Formula & Space group & Case & Theory & Remark & Result \\
\hline
low-density a-InGaZnO4 (ρ = 5.53 g/cm³) & - & In atom (neighbours O at 2.01, 2.02, 2.10 and 2.24 Å; nearest metal Zn at 3.09 Å; 2.17 Å from the defect) at an O vacancy (charge +2; the missing O was bonded to 2 In and 1 Ga; nearest metals In at 2.2 Å, Ga at 2.3 Å, In at 2.4 Å, In at 3.3 Å and Ga at 3.6 Å) & LAK on r2SCAN geometries & such values missed their lab check, which had only other elements; a learned potential made the glass & QCC C_Q for In-115 390 MHz; η (EFG) 0.70 \\
silanol-terminated SiO2(101) in the α-cristobalite structure, αOH = 4.9 OH/nm² (single silanols only) & - & reaction O-Hf(NEt2)3* + H2S → O-Hf(NEt2)2(SH)* + HNEt2 (co-reactant's ligand exchange; following O-H* + Hf(NEt2)4 → O-Hf(NEt2)3* + HNEt2; the grafted Hf is bonded to one O and one OH of the surface), 1.63 nm² cell & r2SCAN+rVV10 & - & R(H-N) in the transition-state geometry, new bond 1.32 Å; R(Hf-S) in the transition-state geometry, new bond 3.91 Å; d(S–H) at the TS (bond cleaved) 1.63 Å; d(Hf–N) at the TS (bond cleaved) 2.15 Å; lower bound on the imaginary frequency of the transition state 703 cm⁻¹ \\
4H-SiC & P63mc & interstitial H, 4H polytype, charge 0, spin 1/2, about C3v symmetry, nucleus: C with 4 Si at 1.88 to 1.91 Å and 1 H at 2.09 Å, 2.09 Å from the atom with the most spin, mean of 3 alike & r2SCAN on HSE06 geometries & this charge is never the stable one; in a test radical the isotropic part was over 25% off the all-electron value & isotropic HFCC for ¹³C 24.5 MHz; ¹³C anisotropic hyperfine parameter b (A∥ = a + 2b) 4.47 MHz \\
oxidative addition Co(CO)3(g) + CH3CH2I(g) → Co(C2H5)I(CO)3(g) & - & - & ωB97M-V//ωB97X-D3(BJ) & this method missed its lab check on activation energies; backside and radical paths weren't searched & enthalpy of activation at 298 K (doublet pathway, from separated reactants) 63.6 kJ/mol \\
wurtzite AlN with Gd on 33.3% of the cation sites & - & (0001) film at -1% biaxial strain, one quasi-random Al32Gd16N48 cell & LDA & not checked against measurements & unit-cell edge length a 3.294 Å; cell length c 5.232 Å \\
CoF3 & R-3c, #167 & - & optB88-vdW//rev-vdW-DF2 & not checked against measurements; open d shells are described poorly without a U & Gf at 200 °C vs. solid Co and F2 gas at 1 bar (harmonic) -1.612 eV atom⁻¹; Gf at 300 °C vs. solid Co and F2 gas at 1 bar (harmonic) -1.546 eV atom⁻¹; Gf at 400 °C vs. solid Co and F2 gas at 1 bar (harmonic) -1.481 eV atom⁻¹ \\
reaction of adsorbed Zn(C2H5)2F with adsorbed RuOF3 to form adsorbed RuO(C2H5)F3 and Zn(C2H5)F on Ru(0001) & - & - & harmonic transition-state theory on rev-vdW-DF2 & this method missed its lab check on barriers; further bonds break past the saddle & log10 of the forward reaction rate per site in s⁻¹ at unit coverages and 200 °C 5.8; log10 of the forward reaction rate per site in s⁻¹ at unit coverages and 300 °C 7.0; log10 of the forward reaction rate per site in s⁻¹ at unit coverages and 400 °C 7.9; log10 of the backward rate constant in site⁻¹ s⁻¹ at 300 °C and unit coverages 3.4 \\
amorphous In-Ga-O with In:Ga = 1:5 & - & O atom (of a hydroxyl; neighbours Ga at 1.96 Å (which has 5 O), In at 2.15 Å (6 O); H at 0.995 Å; 1.0 Å from the defect) at interstitial H (charge +1; as a hydroxyl; nearest metals Ga at 2.4 Å, Ga at 2.5 Å, In at 2.5 Å, Ga at 2.8 Å and Ga at 2.9 Å) & LAK ΔSCF on r2SCAN geometries & a learned potential made the glass; without the cell's charged background, about 0.2 eV higher per unit of positive charge & EB(O 1s) − ⟨EB(O 1s, defect-free film)⟩ 1.49 eV \\
Cd2PdLa & Cmcm, #63 & r2SCAN structure, axes a < c < b & HSE06 + Boltzmann transport with a constant relaxation time & the same calculation in r2SCAN missed its lab check on Hall coefficients for a constant mean free path; a component's sign depends on the scattering that is assumed; so anisotropic that a polycrystal's value can lie far from the mean & ordinary Hall coefficient R0 at 295 K in a weak field parallel to a (negative for electron-like carriers) -0.775 ×10⁻¹⁰ m³/C; ordinary RH at 295 K (H ∥ b, low-field limit, negative if electron-like) 3.04 ×10⁻¹⁰ m³/C; initial slope dρ_H/dB of the ordinary Hall resistivity at 295 K for B ∥ c (negative if electron-like) 2.30 ×10⁻¹⁰ m³/C; direction-averaged initial slope dρ_H/dB of the ordinary Hall resistivity at 295 K (negative if electron-like) 1.52 ×10⁻¹⁰ m³/C \\
the reaction CH3C(N)CH2O* → CH3C(N)CHO* + H* on Cu(111) & - & - & harmonic transition-state theory on RPBE//rev-vdW-DF2 & - & base-10 logarithm of the forward reaction rate constant in s⁻¹ at 200 °C 3.0; base-10 logarithm of the forward reaction rate constant in s⁻¹ at 300 °C 4.7; base-10 logarithm of the forward reaction rate constant in s⁻¹ at 400 °C 5.9; log10 of the backward rate constant in site⁻¹ s⁻¹ at 300 °C and unit coverages 4.4 \\
hydrogenated amorphous silicon carbonitride (SiCN:H) with 21% H (modelled as Si46N32C26H28) & - & reaction Si-N + NH3 → Si-NH2 + H-N of one molecule with one Si-N bond, mean over 3 typical bonds & r2SCAN on r2SCAN+rVV10 geometries & the same calculation in r2SCAN+rVV10 missed its lab check on reaction energies; the glass is a bond-switching model; this glass's gap and easiest reactions may be those of defects; many such bonds gave no path; at some sites the attacked bond doesn't fully break & energy of the product minus that of the free molecule plus the empty glass 1.77 eV \\
gaseous NiBr⁺ & - & triplet, cation of: nickel monobromide & ωB97X-D3(BJ) & a ground state's spin is unsure & Hirshfeld atomic charge of Ni 0.81 e; Hirshfeld atomic charge of Br 0.19 e; Hirshfeld atomic spin population of nickel 1.46; Hirshfeld atomic spin population of bromine 0.54 \\